Computed values

Compound & Case & Functional & Remark & Result \\
\hline
xenon–bismuth neutral-atom pair in isolation & lowest electronic state found, relative to the separate atoms & scalar-relativistic PBE0 & not checked against measurements & interaction energy (0.4 Å apart) 9430.1 eV; interaction energy (0.45 Å apart) 6650.4 eV; interaction energy (0.5 Å apart) 4852.1 eV; interaction energy (0.6 Å apart) 2723.7 eV; interaction energy (0.7 Å apart) 1598.2 eV; interaction energy (0.8 Å apart) 989.1 eV \\
an isolated pair of neutral Ru and Pb atoms & lowest electronic state found, relative to the separate atoms & scalar-relativistic r²SCAN & not checked against measurements; lacks spin-orbit coupling, which matters here & interaction energy (1.8 Å apart) 7.702 eV; interaction energy (2 Å apart) 1.061 eV; interaction energy (2.2 Å apart) -1.615 eV; interaction energy (2.4 Å apart) -2.468 eV \\
homonuclear pair of neutral rhenium atoms in isolation & lowest electronic state found, relative to the separate atoms & scalar-relativistic CCSD(T) & not checked against measurements; lacks spin-orbit coupling, which matters here; less sure, as one determinant describes the pair poorly & interaction energy (1.2 Å apart) 100.6 eV \\
an isolated pair of neutral Ti and V atoms & lowest electronic state found, relative to the separate atoms & scalar-relativistic PBE0 & not checked against measurements & interaction energy (0.2 Å apart) 9576.8 eV; interaction energy (0.25 Å apart) 5972.3 eV; interaction energy (0.3 Å apart) 3869.7 eV; interaction energy (0.35 Å apart) 2589.1 eV; interaction energy (0.4 Å apart) 1799.2 eV; interaction energy (0.45 Å apart) 1298.5 eV \\
technetium–indium neutral-atom pair in isolation & lowest electronic state found, relative to the separate atoms & scalar-relativistic CCSD(T) & not checked against measurements & interaction energy (0.9 Å apart) 360.5 eV; interaction energy (1 Å apart) 230.2 eV; interaction energy (1.1 Å apart) 151.1 eV; interaction energy (1.2 Å apart) 100.2 eV; interaction energy (1.3 Å apart) 66.63 eV; interaction energy (1.4 Å apart) 44.46 eV \\
sulfur–niobium neutral-atom pair in isolation & lowest electronic state found, relative to the separate atoms & scalar-relativistic ωB97M-V & not checked against measurements & interaction energy (0.2 Å apart) 11819.9 eV; interaction energy (0.25 Å apart) 7233.2 eV; interaction energy (0.3 Å apart) 4737.3 eV; interaction energy (0.35 Å apart) 3291.8 eV; interaction energy (0.4 Å apart) 2362.5 eV; interaction energy (0.45 Å apart) 1686.2 eV \\
an isolated pair of neutral Br and Ba atoms & lowest electronic state found, relative to the separate atoms & scalar-relativistic ωB97M-V & not checked against measurements & interaction energy (0.3 Å apart) 11274.0 eV; interaction energy (0.35 Å apart) 7679.8 eV; interaction energy (0.4 Å apart) 5273.8 eV; interaction energy (0.45 Å apart) 3737.4 eV; interaction energy (0.5 Å apart) 2746.8 eV; interaction energy (0.6 Å apart) 1592.7 eV \\
antimony–lead neutral-atom pair in isolation & lowest electronic state found, relative to the separate atoms & scalar-relativistic Hartree-Fock & not checked against measurements; lacks spin-orbit coupling, which matters here & interaction energy (1.2 Å apart) 155.2 eV; interaction energy (1.3 Å apart) 101.6 eV; interaction energy (1.4 Å apart) 67.21 eV; interaction energy (1.5 Å apart) 44.85 eV; interaction energy (1.6 Å apart) 30.04 eV; interaction energy (1.8 Å apart) 13.33 eV \\
sodium–lutetium neutral-atom pair in isolation & lowest electronic state found, relative to the separate atoms & scalar-relativistic MP2 & not checked against measurements & interaction energy (0.25 Å apart) 7468.8 eV; interaction energy (0.3 Å apart) 4793.0 eV; interaction energy (0.35 Å apart) 3167.1 eV; interaction energy (0.4 Å apart) 2178.7 eV; interaction energy (0.45 Å apart) 1550.2 eV; interaction energy (0.5 Å apart) 1127.1 eV \\
titanium–bismuth neutral-atom pair in isolation & lowest electronic state found, relative to the separate atoms & scalar-relativistic MP2 & not checked against measurements & interaction energy (1 Å apart) 199.7 eV \\
sodium–rhodium neutral-atom pair in isolation & lowest electronic state found, relative to the separate atoms & scalar-relativistic r²SCAN & not checked against measurements & interaction energy (0.5 Å apart) 968.4 eV; interaction energy (0.6 Å apart) 538.9 eV; interaction energy (0.7 Å apart) 320.1 eV; interaction energy (0.8 Å apart) 199.9 eV; interaction energy (0.9 Å apart) 127.5 eV; interaction energy (1 Å apart) 81.23 eV \\
an isolated pair of neutral He and Bi atoms & lowest electronic state found, relative to the separate atoms & scalar-relativistic LDA & not checked against measurements; lacks spin-orbit coupling, which matters here & interaction energy (0.6 Å apart) 174.6 eV; interaction energy (0.7 Å apart) 107.8 eV; interaction energy (0.8 Å apart) 68.31 eV; interaction energy (0.9 Å apart) 43.76 eV; interaction energy (1 Å apart) 28.23 eV; interaction energy (1.1 Å apart) 18.35 eV \\